Simulation summary

Compound & Case & Functional & Remark & Result \\
\hline
SiO$_2$ film on (1$\bar{1}$00)-oriented 4H-SiC & O atom (bonded to 3 Si at 1.72 to 1.84 Å; 4.8 Å from the defect's centre; 5.9 Å into the amorphous SiO2 from the other interface) at an O vacancy (charge +2; 4.6 Å into the amorphous SiO2 from the interface) in a stack & PBEsol ΔSCF on HSE06 geometries & atoms' shifts narrowly missed their lab check; one small model of the interface; atoms move off their sites; not converged with the cell's size & core-level O 1s binding-energy shift (relative to the mean line inside the amorphous SiO2 without the defect) 2.81 eV; initial-state part of the O 1s shift (relative to the mean line inside the amorphous SiO2 without the defect) 3.13 eV \\
HfF$_4$($\bar{1}$11) surface & reaction Hf(OCH3)* + F* + Si(CH3)3(OCH3)(g) → Hf(OCH3)2* + SiF(CH3)3(g) at a top Hf atom (originally bonded to 6 F), simulation cell with a 1.78 nm² cross-section parallel to the surface & rev-vdW-DF2//r²SCAN+rVV10 & not checked against measurements; a state may be metastable & reaction energy of the ligand's uptake -0.28 eV \\
aqueous cleavage of the Ge-O bond of Ge(GeH3)(OH)2-OGeH3 (a cluster model of germanium's native oxide) by water & neat H₂O, associative path, 3 added explicit H₂O & LC-ωPBE-D3(BJ)/SMD//B3LYP-D4 & this method missed its lab check & Gibbs energy barrier at 25 °C (largest rise from the reactants or any minimum reached first) 91.6 kJ/mol; log10 of the Eyring rate per bond in s⁻¹ (25 °C, in pure water) -3.3 \\
($\bar{1}$11)-oriented monoclinic ZrO$_2$ after surface hydroxylation (4.5 × 10¹⁴ OH/cm² in bridging sites) & C atom (bonded to 2 H, C and S) of intact adsorbed BuSH, surface coverage 0.75 nm⁻² & HSE06 ΔSCF on r²SCAN+rVV10 geometries & not checked against measurements; at best metastable, as a reacted form is lower; a bond of the surface opens & core-level C 1s binding-energy shift (relative to C bonded to 2 H, C and S in gaseous BuSH) -1.14 eV \\
gaseous Mo(iPrCp)2 & name: bis(isopropylcyclopentadienyl)molybdenum & binary-encounter-Bethe (BEB) theory on G0W0 levels//ωB97X-D3(BJ) & not checked against measurements & peak total electron-impact ionization cross section 50.3 Å²; electron energy at the peak of the ionization cross section 69 eV \\
transition state of the gas-phase protolysis Cu(acac)2 + (CH3)2NNH2 → Cu(CH3N(CH3)NH)(acac) + Hacac & doublet path; Hacac: acetylacetone (enol), acac: acetylacetonate & ωB97X-D3(BJ) & - & H-O distance (forming bond) 1.13 Å; H-O Mayer bond order (forming bond) 0.68 \\
H added to a regular Si-Si bond near the interface of SiO$_2$ on Si-strained Si$_{0.5}$Ge$_{0.5}$(001) & in the Si$_{0.5}$Ge$_{0.5}$, 1.6 Å away from interface 1 & HSE06 hybrid DFT & one site in one model; its depth differs with its charge; not checked against measurements & binding energy (positive if bound) relative to a free H atom (charge 0 before and after) 0.95 eV; binding energy (positive if bound) relative to a free H atom (Fermi level at mid-gap of Si0.5Ge0.5) 1.00 eV; binding energy (positive if bound) relative to a free H atom (Fermi level at the CBM of Si0.5Ge0.5) 1.37 eV \\
Al2O3 on GaN(0001) & Ga atom (bonded to 1 H at 1.66 Å and 3 N at 1.92 to 1.94 Å; bonded to the added H; 0.9 Å into the GaN from the interface at the Ga face (0001) of GaN) at an O vacancy with added 2 H (charge +2; 0.9 Å into the amorphous Al2O3 from the interface at the Ga face (0001) of GaN) in a stack & PBEsol ΔSCF on HSE06 geometries & atoms' shifts narrowly missed their lab check; one small model of the interface; the glass has partly ordered & core-level Ga 2p binding-energy shift (relative to the same atom without the defect) 0.72 eV; initial-state part of the Ga 2p shift (relative to the same atom without the defect) 1.01 eV; final-state (screening) part of the Ga 2p shift (relative to the same atom without the defect) -0.29 eV \\
otherwise uncovered GaP(110) & reaction H* + H* → H2(g) (recombinative desorption) at two top atoms that face each other across a trough (Ga-H and P-H), calculated in a cell of 1.25 square nanometers & transition-state theory on HSE06-D3(BJ)//r²SCAN+rVV10 & r2SCAN+rVV10 missed its lab check on barriers & log10 of the rate constant of crossing the barrier in s⁻¹ (400 °C) 7.3; log10 of the rate constant of crossing the barrier in s⁻¹ (550 °C) 8.4; log10 of the rate constant of crossing the barrier in s⁻¹ (700 °C) 9.1 \\
gas-phase dissociative ionization e⁻ + YCl2(NMe2) → YCl2⁺ + NMe2 + 2 e⁻ & - & r²SCAN-D4//ωB97X-D3(BJ) & not checked against measurements & thermochemical threshold energy at 0 K 10.13 eV \\
a-InGaO (In:Ga = 1:5) & O atom (neighbours Ga at 1.88 Å (which has 5 O), Ga at 1.91 Å (4 O), Ga at 2.00 Å (4 O); 2.5 Å from the defect) at interstitial H (charge -1; as H on metal; nearest metals Ga at 1.6 Å, Ga at 2.3 Å, Ga at 2.4 Å, Ga at 2.8 Å and Ga at 3.0 Å) & r2SCAN meta-GGA & such values missed their lab check; a learned potential made the glass; usually not the lowest form at this charge & quadrupole coupling C_Q of ¹⁷O 4.77 MHz; field-gradient asymmetry η 0.87 \\
a-Al$_2$O$_3$, surface OH number density = 7.2 per nm² & etch step *Al + *OH + HF(g) → *Al-F + H2O(g) (HF turning OH into H2O), simulation cell with a 1.11 nm² cross-section parallel to the surface & r²SCAN+rVV10 & one patch of a glass that a learned potential made; other bonds change too; the surface is metastable, as it has a lower form & Al-F distance at the transition state (a bond that the reaction forms) 2.24 Å; O-H distance at the transition state (a bond that the reaction forms) 1.21 Å; F-H distance at the transition state (a bond that the reaction breaks) 1.12 Å; O-Al distance at the transition state (a bond that the reaction breaks) 1.81 Å; lower bound on the transition state's imaginary frequency 146 cm-1 \\